DFT results

compound & space group & case & theory & volume per atom [Å³/atom] \\
\hline
CuSnZn2O4 & C2/m & -0.75% biaxial strain in the (001) plane & PET-OMat-S (machine-learned potential) & 13.2 \\
InN$_{3}$ScY & I4mm & (100) biaxial strain, ε = -1% & DFT-PBEsol & 12.6 \\
Al$_{2}$B$_{2}$Se$_{7}$Sr & R32 & - & DFT-r2SCAN & 31.3 \\
H$_{6}$Mg$_{2}$Os & Fm$\bar{3}$m & (111) biaxial strain, ε = -1.5% & DFT-PBEsol & 7.9 \\